Calculated properties

NiCu2In in P4/mmm | HISS | D(E) averaged from about 0.2 eV below to about 0.2 eV above EF: 0.293 states/eV per atom | Fermi velocity averaged over the Fermi surface: 9.684 10⁵ m/s
TaW2Ga in P4/mmm, on the lattice of TaV2Ga | WC | D(E) averaged from about 0.2 eV below to about 0.2 eV above EF: 0.722 states/eV per atom | Fermi velocity averaged over the Fermi surface: 3.851 10⁵ m/s
tetragonal CaIrSi₃ in I4mm, No. 107 | LDA (VWN) | D(E) averaged from about 0.2 eV below to about 0.2 eV above EF: 0.376 states/eV per atom
tetragonal ZrRuIrSi₂ in I-4m2, No. 119 | LAK | D(E) averaged from about 0.2 eV below to about 0.2 eV above EF: 0.378 states/eV per atom
tetragonal Y₂Hf₂GeSi in P4mm, No. 99 | r2SCAN meta-GGA | D(E) averaged from about 0.2 eV below to about 0.2 eV above EF: 0.693 states/eV per atom | Drude plasma energy ħω_p averaged over directions: 2.769 eV | ħω_p,c: 1.522 eV | direction-averaged resistivity scaling figure of merit (ρ0λ): 22.24 10⁻¹⁶ Ω m² | product of resistivity and electron mean free path in the ab plane: 16.65 10⁻¹⁶ Ω m² | c-axis resistivity scaling figure of merit (ρ0λ): 67.89 10⁻¹⁶ Ω m²
BaRuN in P42/mmc | DFT (PBEsol) | D(E) averaged from about 0.2 eV below to about 0.2 eV above EF: 0.487 states/eV per atom | G_VRH: 46.74 GPa | VRH Young's modulus: 122.0 GPa | C11: 313.3 GPa | C12: 27.96 GPa | C13: 52.87 GPa
tetragonal BaMgAl₃ in I-4m2, No. 119, uniaxial ε_[100] = +2%, ε⊥ = 0 | optB88-vdW | D(E) averaged from about 0.2 eV below to about 0.2 eV above EF: 0.372 states/eV per atom | strain energy per atom: 2.503 meV per atom | longitudinal stress in uniaxial tension (+) or compression (−): 1.514 GPa
Ag3Pd in I4/mmm, on the lattice of Ag3Cu | LDA (VWN) | D(E) averaged from about 0.2 eV below to about 0.2 eV above EF: 0.294 states/eV per atom | Fermi velocity averaged over the Fermi surface: 10.25 10⁵ m/s